{"compound": "monoclinic SrEu(SO3)2", "space_group": "Pm, #6", "method": "r2SCAN+rVV10", "remark": "the magnetic order is undecided", "maximum local moment m_max [μB]": 6.79, "μ_0M [T]": 0.59, "energy gain of the FM state over the most stable alternative spin configuration [meV per magnetic atom]": 0.0}
{"compound": "orthorhombic MnCrO4", "space_group": "Imma, #74", "method": "r2SCAN+U", "remark": "the magnetic order is undecided", "maximum local moment m_max [μB]": 2.73, "μ_0M [T]": 0.87, "abs(P(E_F)) [%]": 100, "energy gain of the FM state over the most stable alternative spin configuration [meV per magnetic atom]": 3.6, "expt.": "Mn0.5Cr0.5O2 (alloy, orthorhombically distorted rutile, CaCl2 type, Pnnm): saturation moment per atom = 0.107 μB"}